indium zinc oxide (amorphous, 1 In per 1 Zn), Zn atom (bonded to 4 O; 3.96 Å from the defect) at an O vacancy holding one H (charge +1; as H on metal; the missing O was bonded to 1 In and 2 Zn; nearest metals Zn at 1.8 Å, Zn at 1.9 Å, In at 2.4 Å, In at 3.4 Å and Zn at 3.5 Å) by LAK on r2SCAN geometries (remark: such values missed their lab check; a learned potential made the glass) => ⁶⁷Zn quadrupolar coupling constant C_Q -24.8 MHz
gallium zinc oxide (amorphous, 1 Ga per 2 Zn), Zn atom (bonded to 4 O; 3.81 Å from the defect) at interstitial H (charge -1; as H on metal; nearest metals Zn at 1.6 Å, Zn at 1.7 Å, Zn at 2.0 Å, Zn at 2.7 Å and Zn at 3.4 Å) by r2SCAN meta-GGA (remark: such values missed their lab check; a learned potential made the glass; usually not the lowest form at this charge) => ⁶⁷Zn quadrupolar coupling constant C_Q -7.8 MHz, quadrupolar asymmetry parameter η$_{Q}$ 0.44
indium zinc oxide (amorphous, 1 In per 2 Zn), Zn atom (neighbours O at 1.92, 1.93 and 1.94 Å; H at 1.64 Å; nearest metal In at 2.92 Å; 1.64 Å from the defect) at an O vacancy holding one H (charge +1; as H on metal; the missing O was bonded to 2 In and 1 Zn; nearest metals Zn at 1.8 Å, In at 2.0 Å, In at 2.3 Å, In at 3.2 Å and Zn at 3.5 Å) by LAK on r2SCAN geometries (remark: such values missed their lab check; a learned potential made the glass; the sign means little, as η is near 1) => ⁶⁷Zn quadrupolar coupling constant C_Q 10.1 MHz, quadrupolar asymmetry parameter η$_{Q}$ 0.99
gallium zinc oxide (amorphous, 2 Ga per 1 Zn), Zn atom (bonded to 5 O; 2.55 Å from the defect) at interstitial H (charge -1; as a hydroxyl; nearest metals Zn at 2.4 Å, Ga at 2.4 Å, Ga at 2.4 Å, Zn at 2.5 Å and Ga at 2.6 Å) by r2SCAN meta-GGA (remark: such values missed their lab check; a learned potential made the glass; metals trap two of the electrons; includes a lasting rearrangement of the glass) => ⁶⁷Zn quadrupolar coupling constant C_Q 10.2 MHz, quadrupolar asymmetry parameter η$_{Q}$ 0.76
gallium zinc oxide (amorphous, 1 Ga per 1 Zn), Zn atom (bonded to 4 O; 3.52 Å from the defect) at interstitial H (charge +1; as a hydroxyl; nearest metals Ga at 2.4 Å, Zn at 2.4 Å, Ga at 3.0 Å, Zn at 3.1 Å and Zn at 3.5 Å) by HSE06 on r2SCAN geometries (remark: such values missed their lab check; a learned potential made the glass) => ⁶⁷Zn quadrupolar coupling constant C_Q -27.8 MHz
indium zinc oxide (amorphous, 1 In per 5 Zn), Zn atom (bonded to 4 O; 3.98 Å from the defect) at an O vacancy holding two H (charge 0; as two H on metals; the missing O was bonded to 4 Zn; nearest metals Zn at 1.9 Å, Zn at 1.9 Å, Zn at 2.3 Å, Zn at 2.4 Å and Zn at 3.1 Å) by LAK on r2SCAN geometries (remark: such values missed their lab check; a learned potential made the glass) => ⁶⁷Zn quadrupolar coupling constant C_Q 22.4 MHz
amorphous oxide with a metal composition of In:Ga:Zn = 5:1:6, Zn atom (bonded to 4 O; 3.61 Å from the defect) at interstitial H (charge -1; as H on metal; nearest metals Zn at 1.7 Å, In at 1.9 Å, Zn at 2.2 Å, Zn at 3.3 Å and In at 3.5 Å) by HSE06 on r2SCAN geometries (remark: such values missed their lab check; a learned potential made the glass; usually not the lowest form at this charge) => ⁶⁷Zn quadrupolar coupling constant C_Q 21.4 MHz
amorphous oxide with a metal composition of In:Ga:Zn = 2:1:3, Zn atom (bonded to 4 O; 3.95 Å from the defect) at an O vacancy holding one H (charge +1; as H on metal; the missing O was bonded to 3 In and 1 Zn; nearest metals In at 2.0 Å, In at 2.1 Å, Zn at 2.5 Å, In at 2.6 Å and Zn at 3.2 Å) by HSE06 on r2SCAN geometries (remark: such values missed their lab check; a learned potential made the glass) => ⁶⁷Zn quadrupolar coupling constant C_Q -25.8 MHz
amorphous oxide with a metal composition of In:Ga:Zn = 2:1:1, Zn atom (bonded to 3 O; to 4 O without the defect; 2.45 Å from the defect) at an O vacancy with one H 2.6 Å away (charge -1; as H on metal; the missing O was bonded to 2 In and 2 Zn; the metals nearest to the vacant site are Zn at 1.6 Å, In at 1.9 Å, In at 2.1 Å, Zn at 2.5 Å and Zn at 3.5 Å) by r2SCAN meta-GGA (remark: such values missed their lab check; a learned potential made the glass; metals trap two of the electrons, and in HSE06 such forms are almost never as stable as charge +1) => ⁶⁷Zn quadrupolar coupling constant C_Q 54.7 MHz, quadrupolar asymmetry parameter η$_{Q}$ 0.20
amorphous oxide with a metal composition of In:Ga:Zn = 1:4:1, Zn atom (bonded to 5 O at 1.96 to 2.26 Å), sample 8, generated by quenching, no defect introduced by r2SCAN meta-GGA (remark: such values missed their lab check; a learned potential made the glass) => ⁶⁷Zn quadrupolar coupling constant C_Q -28.6 MHz, quadrupolar asymmetry parameter η$_{Q}$ 0.21
amorphous oxide with a metal composition of In:Ga:Zn = 1:2:1, Zn atom (bonded to 4 O at 1.91 to 2.04 Å), sample 6, generated by quenching, no defect introduced by r2SCAN meta-GGA (remark: such values missed their lab check; a learned potential made the glass) => ⁶⁷Zn quadrupolar coupling constant C_Q -15.7 MHz, quadrupolar asymmetry parameter η$_{Q}$ 0.89
amorphous oxide with a metal composition of In:Ga:Zn = 2:1:2, Zn atom (bonded to 4 O; 3.40 Å from the defect) at an O vacancy holding one H (charge +1; as H on metal; the missing O was bonded to 2 In and 1 Ga; nearest metals In at 2.0 Å, Ga at 2.0 Å, In at 2.1 Å, Ga at 3.2 Å and Zn at 3.6 Å) by r2SCAN meta-GGA (remark: such values missed their lab check; a learned potential made the glass; includes a lasting rearrangement of the glass) => ⁶⁷Zn quadrupolar coupling constant C_Q -20.3 MHz, quadrupolar asymmetry parameter η$_{Q}$ 0.65
indium zinc oxide (amorphous, 1 In per 3 Zn), Zn atom (bonded to 5 O; 3.81 Å from the defect) at interstitial H (charge -1; as H on metal; nearest metals Zn at 1.6 Å, In at 1.9 Å, Zn at 2.7 Å, Zn at 3.0 Å and Zn at 3.1 Å) by HSE06 on r2SCAN geometries (remark: such values missed their lab check; a learned potential made the glass; usually not the lowest form at this charge) => ⁶⁷Zn quadrupolar coupling constant C_Q 7.0 MHz
amorphous oxide with a metal composition of In:Ga:Zn = 1:3:6, Zn atom (bonded to 5 O; 3.68 Å from the defect) at an O vacancy holding one H (charge +1; as H on metal; the missing O was bonded to 1 Ga and 2 Zn; nearest metals Zn at 1.8 Å, Ga at 1.8 Å, Ga at 2.8 Å, Zn at 2.9 Å and Zn at 3.4 Å) by r2SCAN meta-GGA (remark: such values missed their lab check; a learned potential made the glass) => ⁶⁷Zn quadrupolar coupling constant C_Q 17.7 MHz, quadrupolar asymmetry parameter η$_{Q}$ 0.76
amorphous Ga-Zn oxide (Ga:Zn = 1:5), Zn atom (bonded to 4 O at 1.87 to 2.08 Å), defect-free, quenched sample 4 by HSE06 on r2SCAN geometries (remark: such values missed their lab check; a learned potential made the glass) => ⁶⁷Zn quadrupolar coupling constant C_Q -29.1 MHz
amorphous In-Ga-Zn oxide (In:Ga:Zn = 1:1:2), Zn atom (bonded to 4 O; 3.77 Å from the defect) at an O vacancy (charge +2; the missing O was bonded to 1 Ga and 2 Zn; nearest metals Zn at 2.4 Å, Zn at 2.5 Å, Ga at 3.0 Å, Zn at 3.1 Å and Ga at 3.3 Å) by r2SCAN meta-GGA (remark: such values missed their lab check; a learned potential made the glass) => ⁶⁷Zn quadrupolar coupling constant C_Q -23.9 MHz, quadrupolar asymmetry parameter η$_{Q}$ 0.80
gallium zinc oxide (amorphous, 5 Ga per 1 Zn), Zn atom (bonded to 5 O; 3.53 Å from the defect) at an O vacancy (charge 0; the missing O was bonded to 3 Ga; nearest metals Ga at 1.5 Å, Ga at 1.6 Å, Ga at 2.3 Å, Ga at 3.4 Å and Ga at 3.4 Å) by r2SCAN meta-GGA (remark: such values missed their lab check; a learned potential made the glass; the sign means little, as η is near 1) => ⁶⁷Zn quadrupolar coupling constant C_Q 12.8 MHz, quadrupolar asymmetry parameter η$_{Q}$ 0.96
amorphous In-Ga-Zn oxide (In:Ga:Zn = 1:1:4), Zn atom (bonded to 4 O at 1.95 to 2.02 Å), defect-free, quenched sample 5 by HSE06 on r2SCAN geometries (remark: such values missed their lab check; a learned potential made the glass) => ⁶⁷Zn quadrupolar coupling constant C_Q -8.7 MHz
amorphous oxide with a metal composition of In:Ga:Zn = 3:2:1, Zn atom (bonded to 4 O at 1.94 to 2.04 Å), sample 3, generated by quenching, no defect introduced by HSE06 on r2SCAN geometries (remark: such values missed their lab check; a learned potential made the glass) => ⁶⁷Zn quadrupolar coupling constant C_Q 9.2 MHz
amorphous In-Zn oxide (In:Zn = 5:1), Zn atom (bonded to 5 O; to 4 O without the defect; 3.37 Å from the defect) at an O vacancy holding two H (charge 0; as two H on metals; the missing O was bonded to 3 In; nearest metals In at 1.8 Å, In at 2.3 Å, In at 2.4 Å, In at 3.1 Å and In at 3.3 Å) by HSE06 on r2SCAN geometries (remark: such values missed their lab check; a learned potential made the glass) => ⁶⁷Zn quadrupolar coupling constant C_Q 28.6 MHz
amorphous In-Zn oxide (In:Zn = 2:1), Zn atom (bonded to 4 O; 3.09 Å from the defect) at an O vacancy holding one H (charge +1; as H on metal; the missing O was bonded to 3 In; nearest metals In at 2.1 Å, In at 2.2 Å, In at 2.5 Å, Zn at 3.1 Å and Zn at 3.1 Å) by LAK on r2SCAN geometries (remark: such values missed their lab check; a learned potential made the glass) => ⁶⁷Zn quadrupolar coupling constant C_Q 26.6 MHz